Al [Fm-3m], Mn-F pair (Mn on Al's site and F off-centre on a vacant Al site), 108-site supercell, 3.41 Å apart, on lattice sites 3.99 Å apart, sharing 2 host neighbours, F beside 3 Al by PBEsol on rescaled r2SCAN geometries (remark: the same calculation in r2SCAN missed its lab check on indium's pairs in Cu and Ag; takes r2SCAN's k-mesh correction, which is too large for this functional; may include binding to the vacancy beside F; may not be converged with the k-mesh) → binding energy (positive if they attract) 0.103 eV
Cu [Fm-3m, cubic], Ag_Cu + C_i defect complex, supercell size: 108 sites by r2SCAN meta-GGA (remark: not checked against measurements) → binding energy (of the most stable configuration found, positive if they attract) 0.090 eV
Ta adatom on a free-standing 1H-WSe2 monolayer with two neighbouring V_Se2 column vacancies, top and bottom Se missing in each by RPBE on r2SCAN+rVV10 geometries (remark: the same calculation in r2SCAN+rVV10 missed its lab check) → binding energy (at its deepest site, against the free atom, positive if bound) 6.04 eV, energy relative to the free atom (at the transition state for passing through) -4.66 eV, energy relative to an adatom on the pristine sheet (at its deepest site) -4.85 eV, energy relative to an adatom on the pristine sheet (at the transition state for passing through) -3.47 eV
single Cr atom on S-deficient freestanding monolayer 1T-PtS2, with a closest pair of S atoms removed from the top and bottom surfaces by RPBE on r2SCAN+rVV10 geometries (remark: the same calculation in r2SCAN+rVV10 missed its lab check; the empty opening is metastable; a lower state that displaces an atom of the sheet isn't counted) → binding energy (at its deepest site, against the free atom, positive if bound) 3.12 eV, energy relative to an adatom on the pristine sheet (at its deepest site) -1.78 eV
single Rh atom on freestanding graphene with a divacancy whose 4 edge carbons each bind a single H by r2SCAN+rVV10 (remark: this method missed its lab check) → binding energy (at its deepest site, against the free atom, positive if bound) 2.91 eV, energy relative to the free atom (at the transition state for passing through) -1.96 eV, energy relative to bulk Rh (at its deepest site) 2.88 eV, energy relative to bulk Rh (at the transition state for passing through) 3.83 eV, energy relative to an adatom on the pristine sheet (at its deepest site) -1.51 eV, energy relative to an adatom on the pristine sheet (at the transition state for passing through) -0.56 eV
single Ag atom on freestanding pristine monolayer 1H-MoS2 by r2SCAN+rVV10 (remark: this method missed its lab check) → binding energy (at its deepest site, against the free atom, positive if bound) 0.87 eV, energy relative to the free atom (at the transition state for passing through) 5.48 eV, energy relative to bulk Ag (at its deepest site) 2.30 eV, energy relative to bulk Ag (at the transition state for passing through) 8.64 eV
one cadmium atom on a suspended hexagonal BN single layer containing a double vacancy by r2SCAN+rVV10 (remark: this method missed its lab check) → binding energy (at its deepest site, against the free atom, positive if bound) 3.89 eV, energy relative to the free atom (at the transition state for passing through) -3.86 eV, energy relative to bulk Cd (at its deepest site) -2.56 eV, energy relative to bulk Cd (at the transition state for passing through) -2.53 eV, energy relative to an adatom on the pristine sheet (at its deepest site) -3.72 eV, energy relative to an adatom on the pristine sheet (at the transition state for passing through) -3.69 eV
one Au atom on free-standing monolayer h-BN with a single B vacancy whose 3 rim atoms are replaced by O by rev-vdW-DF2 on r2SCAN+rVV10 geometries (remark: the same calculation in r2SCAN+rVV10 missed its lab check) → binding energy (at its deepest site, against the free atom, positive if bound) 0.37 eV, energy relative to the free atom (at the transition state for passing through) 2.89 eV, energy relative to an adatom on the pristine sheet (at its deepest site) 0.00 eV, energy relative to an adatom on the pristine sheet (at the transition state for passing through) 3.26 eV